First-principles data

ordered In0.25Al0.75P (#6) / DFT (r2SCAN) / average P-site bond length (4 nearest neighbors): 2.416 Å
InGa2AlP4 (Pm) / DFT (PBEsol) / average P-site bond length (4 nearest neighbors): 2.406 Å
ordered Ta0.25Nb0.75P (#6) / DFT (PBE) / average P-site bond length (4 nearest neighbors): 2.501 Å
ordered In0.875Ga0.125P0.125Sb0.875 (#8) / DFT (PBEsol) / average P-site bond length (4 nearest neighbors): 2.576 Å